Computed values

Compound & Space group & lab value & Method & Result \\
\hline
MnGa2S4 & I-4 & MnGa2S4 (α, C2/c): density = 3.6 g/cm³ (X-ray density) & r2SCAN & density 3.50 g/cc; energy above the convex hull of competing phases -17 meV atom⁻¹; energy of cohesion 3.88 eV per atom \\
B4Mg & Pnma, No. 62 & density = 2.495 g/cm³ (pycnometry) & r2SCAN+rVV10 & density 2.53 g/cc; energy above the convex hull of competing phases -3 meV atom⁻¹; energy of cohesion 5.58 eV per atom \\
AlGeO3 & P-31m & - & r2SCAN & density 4.21 g/cc; energy above the convex hull of competing phases 19 meV atom⁻¹; energy of cohesion 5.66 eV per atom \\
AgAlGeTe4 & I-4, No. 82 & - & r2SCAN+rVV10 & density 5.51 g/cc; energy above the convex hull of competing phases -6 meV atom⁻¹; energy of cohesion 3.25 eV per atom \\
Al4Fe5Mn & Pmmm, No. 47 & - & r2SCAN & density 5.73 g/cc; energy above the convex hull of competing phases 81 meV atom⁻¹; energy of cohesion 4.26 eV per atom; DOS(E_F) 0.47 per eV per atom \\
GaHf3N2 & R3m, No. 160 & - & r2SCAN & density 12.31 g/cc; energy above the convex hull of competing phases 168 meV atom⁻¹; energy of cohesion 6.56 eV per atom; DOS(E_F) 0.38 per eV per atom \\
In2Te & P-3m1, No. 164 & In2Te (phase not stated): density = 6.47 g/cm³ & r2SCAN & density 6.35 g/cc; energy above the convex hull of competing phases 39 meV atom⁻¹; energy of cohesion 2.64 eV per atom; DOS(E_F) 0.29 per eV per atom \\
CRhV2 & P6_3/mmc, No. 194 & - & r2SCAN & density 7.92 g/cc; energy above the convex hull of competing phases 14 meV atom⁻¹; energy of cohesion 6.15 eV per atom; DOS(E_F) 0.77 per eV per atom \\
AsMgPSi & Cc, No. 9 & - & r2SCAN & density 2.98 g/cc; energy above the convex hull of competing phases 2 meV atom⁻¹; energy of cohesion 3.63 eV per atom \\
C6H7O2N3 & P2_12_12_1, No. 19 & - & r2SCAN+D4 & density 1.63 g/cc; energy above the convex hull of competing phases 324 meV atom⁻¹ \\
CoSeY2 & Cmcm, No. 63 & - & r2SCAN & density 5.75 g/cc; energy above the convex hull of competing phases 27 meV atom⁻¹; energy of cohesion 4.94 eV per atom; DOS(E_F) 0.40 per eV per atom \\
V7W & R-3m & - & r2SCAN & density 8.19 g/cc; energy above the convex hull of competing phases 9 meV atom⁻¹; energy of cohesion 5.11 eV per atom; DOS(E_F) 1.18 per eV per atom \\